{"compound": "amorphous InGaZnO4 of low density (5.53 g/cm³)", "system": "O atom (of those within 4 Å) whose 1s level changes most at an O vacancy holding one H (charge -1; with two electrons trapped on metals)", "method": "LAK on r²SCAN geometries", "remark": "such values missed their lab check; a learned potential made the glass; some sites may ionize in a larger cell; some sites aren't minima in HSE06; some sites include a lasting rearrangement of the glass; most sites are probably less stable than at charge +1", "site-averaged magnitude of C_Q for ¹⁷O (24 sites) [MHz]": 3.77, "smallest absolute ¹⁷O NQCC (C_Q) of 24 oxygen sites [MHz]": 1.63, "unsigned ¹⁷O QCC (C_Q), max. over 24 sites [MHz]": 5.70, "¹⁷O C_Q magnitude std. dev. (1σ, 24 sites) [MHz]": 1.35, "mean absolute nuclear quadrupole coupling constant C_Q of oxygen-17 across the 3 sites bonded to 2 indium and 1 gallium neighbours [MHz]": 4.44, "size of the quadrupole coupling C_Q of ¹⁷O (mean over the 6 sites where it's bonded to 1 In, 1 Ga and 1 Zn) [MHz]": 4.43}